Relaxed structures from a DFT study of Ni on Ga's site at the Ga core of the Lomer edge dislocation in GaAs (F-43m)

They can include metastable forms and reference structures, such as a clean host or a free molecule. Learned potentials proposed many of the starting structures, and made any amorphous part.

The defect in the dipole's cell (As280Ga279Ni, charge +2, net moment 1 μB), relaxed in r2SCAN:
560
Lattice="19.9079 -20.1493 -2.0116 19.9108 20.1493 1.9971 0 0 16.0337" pbc="T T T"
Ga 1.524 -0.77 -0.053
Ga 19.951 -18.015 -0.01
As 22.041 -16.573 -0.013
As 18.072 -16.522 -0.014
Ga 20.449 -12.263 -0.014
Ga 24.439 -12.294 -0.013
Ga 16.561 -12.157 -0.017
Ga 12.636 -11.976 -0.008
As 26.515 -10.892 -0.011
As 18.54 -10.762 -0.013
As 22.459 -10.823 -0.013
As 10.618 -10.666 -0.006
As 14.65 -10.686 -0.014
Ga 8.611 -6.664 -0.004
Ga 12.603 -6.675 -0.009
Ga 16.511 -6.565 -0.011
Ga 20.382 -6.482 -0.01
Ga 24.387 -6.475 -0.011
Ga 28.473 -6.383 -0.011
Ga 32.58 -6.383 -0.01
As 10.615 -5.366 -0.004
As 6.707 -5.213 -0.003
As 14.512 -5.224 -0.008
As 18.368 -5.038 -0.009
As 22.327 -5.03 -0.01
As 26.361 -4.978 -0.011
As 34.684 -4.979 -0.011
As 30.525 -4.858 -0.012
Ga 9.384 -1.239 -0.003
Ga 11.818 -1.244 -0.002
Ga 5.533 -0.812 -0.004
Ga 15.676 -0.823 -0.007
Ga 19.698 -0.743 -0.008
Ga 23.737 -0.699 -0.009
Ga 37.313 -0.708 -0.022
Ga 27.826 -0.621 -0.01
Ga 33.228 -0.622 -0.014
As 19.543 -19.407 1.995
Ga 22.263 -15.152 1.993
Ga 18.296 -15.106 1.993
As 20.331 -13.683 1.992
As 24.349 -13.747 1.992
As 16.48 -13.524 1.995
Ga 18.544 -9.369 1.993
Ga 22.464 -9.378 1.993
Ga 26.506 -9.401 1.993
Ga 10.614 -9.324 1.998
Ga 14.644 -9.341 1.994
As 8.604 -8.006 2.001
As 12.635 -8.02 1.995
As 16.589 -7.936 1.994
As 20.48 -7.906 1.994
As 24.47 -7.936 1.993
As 28.514 -7.881 1.993
Ga 10.598 -4.033 1.999
Ga 6.82 -3.856 2.004
Ga 14.386 -3.863 1.994
Ga 18.169 -3.627 1.995
Ga 22.141 -3.6 1.994
Ga 26.229 -3.523 1.993
Ga 34.824 -3.523 1.991
Ga 30.529 -3.365 1.993
As 8.778 -2.518 1.998
As 12.435 -2.52 2.003
As 5.101 -2.207 2.001
As 16.116 -2.214 1.998
As 20.056 -2.147 1.996
As 24.065 -2.117 1.995
As 36.981 -2.119 1.989
As 28.227 -2.023 1.994
As 32.824 -2.024 1.991
Ga 8.18 1.905 1.999
Ga 13.031 1.903 2.002
Ga 4.049 2.085 1.991
Ga 17.173 2.093 2
Ga 21.193 2.145 1.997
Ga 25.133 2.208 1.996
Ga 35.919 2.2 1.987
Ga 28.792 2.687 1.993
Ga 32.257 2.685 1.993
As 10.614 3.1 2.002
As 6.239 3.46 1.998
As 14.987 3.453 2.005
As 19.098 3.578 2.002
As 23.071 3.64 1.999
As 26.77 3.941 1.994
As 34.281 3.934 1.99
As 30.524 4.286 1.993
Ga 8.607 7.715 2.003
Ga 12.633 7.715 2.002
Ga 16.702 7.859 2.003
Ga 20.692 7.898 2.001
Ga 24.588 8.015 1.996
Ga 28.507 8.181 1.993
As 10.619 9.239 2.002
As 14.627 9.26 2.002
As 18.681 9.332 2.002
As 22.602 9.4 2
As 26.5 9.484 1.997
Ga 24.607 13.615 1.985
Ga 16.754 13.679 2
Ga 20.753 13.684 1.997
As 18.805 15.126 1.994
As 22.75 15.151 1.977
Ga 19.951 -18.014 3.999
As 22.041 -16.572 3.999
As 18.072 -16.521 4
Ga 20.449 -12.263 4
Ga 24.439 -12.294 3.998
Ga 16.56 -12.156 4.005
Ga 12.634 -11.975 4.003
As 26.515 -10.892 3.997
As 18.54 -10.761 4
As 22.459 -10.823 3.998
As 10.617 -10.664 4.004
As 14.649 -10.684 4.003
Ga 8.614 -6.664 4.006
Ga 12.604 -6.676 3.998
Ga 16.512 -6.565 3.997
Ga 20.382 -6.483 3.998
Ga 24.388 -6.475 3.998
Ga 28.473 -6.384 3.997
Ga 32.581 -6.383 3.997
As 10.618 -5.366 4.003
As 6.711 -5.217 4.009
As 14.513 -5.225 3.999
As 18.368 -5.038 3.999
As 22.327 -5.03 3.998
As 26.362 -4.978 3.998
As 34.687 -4.977 3.996
As 30.525 -4.858 3.997
Ga 9.385 -1.241 4.003
Ga 11.818 -1.246 4.005
Ga 5.536 -0.821 4.008
Ga 15.676 -0.824 4.001
Ga 1.528 -0.743 4.008
Ga 19.698 -0.744 4
Ga 23.737 -0.7 3.999
Ga 37.313 -0.704 3.994
Ga 27.825 -0.622 3.998
Ga 33.227 -0.622 3.996
As 7.739 0.524 4.004
As 13.482 0.516 4.008
As 3.664 0.696 4.007
As 17.56 0.69 4.005
As 21.593 0.746 4.002
As 25.627 0.821 4
As 35.422 0.818 3.993
As 31.766 1.347 3.997
As 29.28 1.35 3.997
Ga 10.616 4.63 4.005
Ga 6.405 4.9 4.005
Ga 14.821 4.901 4.007
Ga 18.877 5.003 4.006
Ga 22.848 5.056 4.003
Ga 26.678 5.313 3.999
Ga 34.373 5.305 3.995
Ga 30.524 5.585 3.998
As 8.583 6.206 4.005
As 12.649 6.207 4.006
As 16.79 6.401 4.008
As 20.811 6.475 4.007
As 24.665 6.64 4.002
As 32.536 6.842 3.995
As 28.514 6.85 4
Ga 10.62 10.744 4.005
Ga 14.638 10.751 4.005
Ga 18.676 10.782 4.005
Ga 22.595 10.796 4.003
Ga 26.493 10.838 3.996
As 16.67 12.218 4.004
As 24.542 12.24 3.995
As 12.629 12.27 4.005
As 20.658 12.256 4.002
Ga 22.959 16.534 4.001
Ga 19 16.551 3.999
As 21.075 18.009 3.989
As 19.544 -19.412 6.002
Ga 22.266 -15.157 6.008
Ga 18.309 -15.128 6.017
As 20.334 -13.687 6.006
As 24.352 -13.748 6.002
As 16.491 -13.538 6.013
Ga 18.544 -9.366 6.003
Ga 22.465 -9.376 6.002
Ga 26.507 -9.401 6.002
Ga 10.612 -9.323 6.008
Ga 14.64 -9.334 6.004
As 8.602 -8.005 6.012
As 12.631 -8.015 6.005
As 16.589 -7.933 6.003
As 20.481 -7.904 6.003
As 24.47 -7.935 6.002
As 28.514 -7.881 6.002
Ga 10.598 -4.034 6.006
Ga 6.82 -3.855 6.014
Ga 14.386 -3.863 6.002
Ga 18.169 -3.628 6.003
Ga 22.141 -3.6 6.003
Ga 26.229 -3.524 6.002
Ga 34.824 -3.524 6.001
Ga 30.529 -3.366 6.001
As 8.778 -2.517 6.006
As 12.434 -2.521 6.011
As 5.101 -2.206 6.016
As 16.116 -2.214 6.006
As 20.056 -2.148 6.004
As 24.065 -2.117 6.003
As 36.981 -2.119 6
As 28.227 -2.023 6.002
As 32.823 -2.024 6
Ga 8.18 1.905 6.01
Ga 13.031 1.902 6.011
Ga 4.048 2.085 6.023
Ga 17.173 2.092 6.008
Ga 21.193 2.145 6.005
Ga 25.133 2.207 6.004
Ga 35.919 2.2 5.999
Ga 28.792 2.687 6.001
Ga 32.257 2.684 6.001
As 10.614 3.1 6.01
As 6.238 3.46 6.011
As 14.987 3.452 6.013
As 19.097 3.578 6.01
As 23.071 3.64 6.007
As 26.77 3.941 6.002
As 34.281 3.934 5.999
As 30.525 4.285 6.001
Ga 8.606 7.714 6.008
Ga 12.632 7.715 6.009
Ga 16.703 7.86 6.011
Ga 20.693 7.9 6.01
Ga 24.588 8.018 6.005
Ga 28.502 8.187 6.003
As 10.619 9.239 6.008
As 14.627 9.26 6.009
As 18.682 9.334 6.011
As 22.603 9.404 6.009
As 26.495 9.495 6.006
Ga 24.62 13.597 6.009
Ga 16.755 13.678 6.009
Ga 20.755 13.676 6.009
As 18.81 15.125 6.007
As 22.766 15.122 6.01
Ga 19.988 -18.064 8.03
As 18.096 -16.559 8.028
As 22.057 -16.585 8.008
Ga 20.449 -12.26 8.007
Ga 24.44 -12.295 8.007
Ga 16.558 -12.15 8.009
Ga 12.635 -11.975 8.01
As 26.516 -10.891 8.006
As 18.54 -10.759 8.007
As 22.46 -10.822 8.006
As 10.618 -10.665 8.012
As 14.647 -10.681 8.008
Ga 8.61 -6.664 8.016
Ga 12.601 -6.673 8.008
Ga 16.511 -6.563 8.006
Ga 20.382 -6.482 8.007
Ga 24.388 -6.475 8.006
Ga 28.473 -6.383 8.006
Ga 32.579 -6.384 8.005
As 10.613 -5.363 8.013
As 6.707 -5.211 8.021
As 14.512 -5.223 8.008
As 18.368 -5.038 8.007
As 22.328 -5.029 8.007
As 26.362 -4.978 8.006
As 34.684 -4.979 8.004
As 30.525 -4.858 8.006
Ga 9.383 -1.24 8.011
Ga 11.819 -1.247 8.013
Ga 5.532 -0.812 8.021
Ga 15.677 -0.824 8.009
Ga 19.699 -0.744 8.008
Ga 23.737 -0.7 8.007
Ga 37.312 -0.707 8.01
Ga 27.825 -0.621 8.006
Ga 33.227 -0.623 8.005
As 7.74 0.527 8.015
As 13.483 0.515 8.017
As 3.658 0.702 8.039
As 17.561 0.69 8.013
As 21.593 0.746 8.01
As 25.628 0.821 8.008
As 35.422 0.815 8.003
As 29.281 1.35 8.005
As 31.767 1.346 8.004
Ga 10.62 4.633 8.012
Ga 6.416 4.909 8.011
Ga 14.823 4.901 8.015
Ga 18.878 5.003 8.013
Ga 22.849 5.055 8.01
Ga 26.68 5.312 8.007
Ga 34.377 5.302 8.005
Ga 30.527 5.584 8.004
As 8.59 6.212 8.011
As 12.652 6.208 8.013
As 16.791 6.401 8.016
As 20.811 6.474 8.014
As 24.666 6.639 8.009
As 28.517 6.849 8.005
As 32.54 6.841 8.004
Ga 10.619 10.743 8.012
Ga 14.638 10.751 8.013
Ga 18.676 10.782 8.016
Ga 22.595 10.797 8.015
Ga 26.493 10.838 8.015
As 16.669 12.218 8.013
As 24.542 12.242 8.024
As 12.628 12.269 8.012
As 20.659 12.256 8.017
Ga 22.959 16.535 8.018
Ga 19 16.551 8.015
As 21.075 18.009 8.023
Ga 1.522 -0.766 8.069
As 19.651 -19.55 10.008
Ga 22.263 -15.16 10.01
Ga 18.303 -15.115 10.011
As 20.334 -13.684 10.009
As 24.352 -13.75 10.009
As 16.486 -13.531 10.012
Ga 18.544 -9.365 10.01
Ga 22.466 -9.376 10.01
Ga 26.508 -9.401 10.01
Ga 10.614 -9.324 10.016
Ga 14.64 -9.334 10.012
As 8.603 -8.007 10.02
As 12.631 -8.015 10.013
As 16.589 -7.932 10.011
As 20.482 -7.904 10.011
As 24.471 -7.935 10.01
As 28.514 -7.88 10.01
Ga 10.593 -4.034 10.016
Ga 6.816 -3.852 10.027
Ga 14.386 -3.862 10.011
Ga 18.169 -3.627 10.011
Ga 22.141 -3.599 10.011
Ga 26.229 -3.523 10.01
Ga 34.822 -3.525 10.008
Ga 30.529 -3.364 10.01
As 8.775 -2.513 10.017
As 12.431 -2.522 10.02
As 5.102 -2.192 10.032
As 16.116 -2.213 10.015
As 20.056 -2.147 10.013
As 24.065 -2.117 10.012
As 36.975 -2.13 10.008
As 28.226 -2.023 10.011
As 32.821 -2.026 10.008
Ga 8.195 1.913 10.017
Ga 13.034 1.903 10.018
Ga 17.174 2.093 10.016
Ga 21.194 2.145 10.014
Ga 25.134 2.207 10.012
Ga 35.925 2.192 10.011
Ga 28.795 2.686 10.01
Ga 32.262 2.683 10.009
As 10.622 3.104 10.017
As 6.264 3.475 10.014
As 14.989 3.453 10.021
As 19.099 3.578 10.018
As 23.072 3.64 10.015
As 26.773 3.94 10.011
As 34.288 3.93 10.009
As 30.529 4.284 10.009
Ga 8.608 7.717 10.017
Ga 12.633 7.716 10.017
Ga 16.702 7.859 10.019
Ga 20.692 7.898 10.018
Ga 24.588 8.015 10.014
Ga 28.507 8.181 10.01
As 10.62 9.24 10.017
As 14.628 9.26 10.018
As 18.681 9.332 10.02
As 22.603 9.4 10.018
As 26.5 9.484 10.014
Ga 24.607 13.617 10.034
Ga 16.754 13.679 10.018
Ga 20.753 13.684 10.022
As 18.805 15.125 10.019
As 22.75 15.155 10.043
Ga 4.093 2.095 10.055
Ga 19.992 -18.068 11.992
As 18.098 -16.563 11.99
As 22.058 -16.586 12.01
Ga 20.449 -12.261 12.012
Ga 24.44 -12.295 12.012
Ga 16.558 -12.151 12.014
Ga 12.636 -11.975 12.018
As 26.516 -10.891 12.014
As 18.54 -10.759 12.014
As 22.46 -10.822 12.013
As 10.618 -10.666 12.02
As 14.647 -10.681 12.015
Ga 8.613 -6.666 12.023
Ga 12.602 -6.673 12.016
Ga 16.511 -6.563 12.014
Ga 20.383 -6.481 12.015
Ga 24.388 -6.475 12.014
Ga 28.473 -6.383 12.014
Ga 32.581 -6.382 12.014
As 10.614 -5.364 12.021
As 6.708 -5.216 12.026
As 14.512 -5.223 12.017
As 18.368 -5.037 12.016
As 22.328 -5.029 12.016
As 26.362 -4.978 12.015
As 34.685 -4.979 12.014
As 30.525 -4.858 12.014
Ga 9.382 -1.241 12.023
Ga 11.822 -1.249 12.024
Ga 5.525 -0.777 12.027
Ga 15.677 -0.824 12.019
Ni 1.633 -0.718 12.022
Ga 19.699 -0.744 12.017
Ga 23.738 -0.699 12.016
Ga 37.344 -0.716 12.01
Ga 27.826 -0.621 12.015
Ga 33.235 -0.626 12.012
As 7.751 0.536 12.022
As 13.482 0.516 12.025
As 3.619 0.71 12.025
As 17.56 0.69 12.021
As 21.593 0.746 12.018
As 25.628 0.821 12.017
As 35.44 0.803 12.01
As 29.285 1.348 12.013
As 31.773 1.345 12.013
Ga 10.622 4.634 12.022
Ga 6.421 4.912 12.021
Ga 14.823 4.902 12.024
Ga 18.878 5.002 12.022
Ga 22.849 5.055 12.019
Ga 26.68 5.311 12.015
Ga 34.376 5.303 12.011
Ga 30.528 5.582 12.013
As 8.593 6.215 12.022
As 12.653 6.209 12.023
As 16.791 6.402 12.024
As 20.811 6.474 12.023
As 24.666 6.638 12.018
As 28.518 6.847 12.014
As 32.539 6.841 12.011
Ga 10.62 10.744 12.022
Ga 14.638 10.752 12.022
Ga 18.675 10.781 12.023
Ga 22.591 10.794 12.022
Ga 26.497 10.83 12.018
As 16.669 12.218 12.022
As 24.546 12.229 12.023
As 12.628 12.27 12.022
As 20.656 12.255 12.023
Ga 19.018 16.566 12.018
Ga 22.93 16.594 12.058
As 21.022 18.085 12.144
As 19.546 -19.414 14.02
Ga 22.267 -15.158 14.013
Ga 18.311 -15.13 14.003
As 20.334 -13.688 14.012
As 24.352 -13.748 14.017
As 16.492 -13.54 14.009
Ga 18.544 -9.366 14.018
Ga 22.466 -9.376 14.017
Ga 26.507 -9.401 14.019
Ga 10.614 -9.324 14.023
Ga 14.64 -9.334 14.019
As 8.603 -8.007 14.028
As 12.632 -8.016 14.021
As 16.589 -7.933 14.019
As 20.481 -7.904 14.019
As 24.47 -7.935 14.019
As 28.514 -7.88 14.019
Ga 10.595 -4.034 14.025
Ga 6.815 -3.852 14.027
Ga 14.386 -3.862 14.02
Ga 18.168 -3.627 14.02
Ga 22.141 -3.599 14.02
Ga 26.229 -3.523 14.019
Ga 34.823 -3.524 14.018
Ga 30.529 -3.364 14.018
As 8.775 -2.515 14.025
As 12.432 -2.522 14.032
As 5.1 -2.193 14.02
As 16.116 -2.213 14.024
As 20.056 -2.147 14.022
As 24.065 -2.117 14.02
As 36.976 -2.13 14.013
As 28.226 -2.023 14.019
As 32.822 -2.025 14.017
Ga 8.196 1.914 14.026
Ga 13.034 1.904 14.028
Ga 4.096 2.095 13.994
Ga 17.174 2.093 14.025
Ga 21.194 2.144 14.022
Ga 25.134 2.207 14.021
Ga 35.925 2.191 14.009
Ga 28.796 2.686 14.017
Ga 32.263 2.682 14.018
As 10.622 3.105 14.028
As 6.265 3.476 14.028
As 14.989 3.453 14.03
As 19.099 3.578 14.027
As 23.072 3.64 14.024
As 26.773 3.94 14.019
As 34.289 3.929 14.014
As 30.53 4.283 14.017
Ga 8.608 7.717 14.027
Ga 12.633 7.716 14.027
Ga 16.702 7.86 14.028
Ga 20.692 7.898 14.026
Ga 24.588 8.014 14.022
Ga 28.507 8.18 14.018
As 10.62 9.24 14.027
As 14.628 9.26 14.027
As 18.681 9.332 14.028
As 22.602 9.399 14.026
As 26.5 9.484 14.022
Ga 24.615 13.601 14.026
Ga 16.758 13.681 14.026
Ga 20.747 13.685 14.026
As 18.802 15.131 14.024
As 22.76 15.13 14.027
As 21.025 18.084 15.899
As 7.74 0.527 16.027
As 13.482 0.517 16.034
As 3.659 0.701 16.008
As 17.56 0.69 16.03
As 21.593 0.746 16.027
As 25.628 0.821 16.026
As 35.423 0.815 16.017
As 31.767 1.346 16.023
As 29.281 1.35 16.022
Ga 10.62 4.633 16.033
Ga 6.417 4.91 16.032
Ga 14.823 4.901 16.032
Ga 18.878 5.003 16.03
Ga 22.849 5.055 16.028
Ga 26.68 5.311 16.023
Ga 34.378 5.301 16.018
Ga 30.528 5.582 16.021
As 8.59 6.213 16.033
As 12.652 6.209 16.032
As 16.791 6.401 16.033
As 20.811 6.474 16.031
As 24.666 6.638 16.026
As 28.518 6.847 16.023
As 32.541 6.84 16.019
Ga 10.62 10.744 16.031
Ga 14.638 10.752 16.031
Ga 18.675 10.781 16.031
Ga 22.591 10.794 16.029
Ga 26.497 10.83 16.026
As 16.669 12.218 16.029
As 24.546 12.228 16.027
As 12.628 12.27 16.03
As 20.656 12.255 16.028
Ga 19.021 16.567 16.029
Ga 22.928 16.592 15.999
